Computed values

According to AM05, CaMnRuGe2 [I-4m2] (120° magnetic spiral) has a density of states within about 0.4 eV of the Fermi energy of 0.683 states/eV per atom, a largest local magnetic moment (spin contribution) of 2.614 μ_B and a ΔE vs. the calculation with initially parallel spins of 151.6 meV per Mn atom.

According to OFR2, MnAu9Cu2 [P4/mmm] has a density of states within about 0.4 eV of the Fermi energy of 0.346 states/eV per atom, a near-EF spin polarization of -22.88 % and a largest local magnetic moment (spin contribution) of 4.148 μ_B.

According to r2SCAN+D3(BJ), Mo2NbSnS8 [Amm2] has a density of states within about 0.4 eV of the Fermi energy of 0.396 states/eV per atom.

According to r²SCAN, Au2GaSe3 [Cc] (with the lattice vectors of Au2GaTe3) has a density of states within about 0.4 eV of the Fermi energy of 0.509 states/eV per atom.

At the HSE03 level, Pd8InSn2 [C2/m] (with the lattice vectors of Au8InSn2) shows a density of states within about 0.4 eV of the Fermi energy of 0.371 states/eV per atom.

According to GGA-PBEsol, Hf2AlO5 [Cmcm] has a density of states within about 0.4 eV of the Fermi energy of 0.198 states/eV per atom.

At the BLYP level, Cu3SbSe4 [Pc] shows a density of states within about 0.4 eV of the Fermi energy of 0.547 states/eV per atom.

At the BEEF-vdW level, Pt5Cu2Al7 [Cmmm] (with the lattice vectors of Ni5Cu2Al7) shows a density of states within about 0.4 eV of the Fermi energy of 0.238 states/eV per atom.

According to optB88-vdW, Nb2Sn3Te10 [C2/m] has a density of states within about 0.4 eV of the Fermi energy of 0.531 states/eV per atom.

According to HSE06, NbWCu2Al4 [C2] has a density of states within about 0.4 eV of the Fermi energy of 0.425 states/eV per atom.

At the GGA-PBEsol level, Pu4LaCo3 [I4/mcm] (remark: doubtful) shows a density of states within about 0.4 eV of the Fermi energy of 2.795 states/eV per atom, a near-EF spin polarization of 70.04 % and a largest local magnetic moment (spin contribution) of 4.421 μ_B.

At the GGA-PBEsol level, MgIrAgIn [P42/mmc] shows a density of states within about 0.4 eV of the Fermi energy of 0.384 states/eV per atom.

According to LDA, L10 NiMn [P4/mmm] (with the lattice vectors of RuMn) has a density of states within about 0.4 eV of the Fermi energy of 1.166 states/eV per atom and a largest local magnetic moment (spin contribution) of 2.761 μ_B.

At the r²SCAN level, Ti4GaC3 MAX phase ((0001) plane strained biaxially by +2%) shows a density of states within about 0.4 eV of the Fermi energy of 0.242 states/eV per atom, an E_strain of 13.03 meV/atom and a ⟨σ∥⟩ (tension positive) of 8.565 GPa.

At the r²SCAN level, Ni4CuAgIn6 [P2/m] shows a density of states within about 0.4 eV of the Fermi energy of 0.434 states/eV per atom.

At the rev-vdW-DF2 level, TiSn3S2Se4Te2 [P3m1] shows a density of states within about 0.4 eV of the Fermi energy of 0.515 states/eV per atom.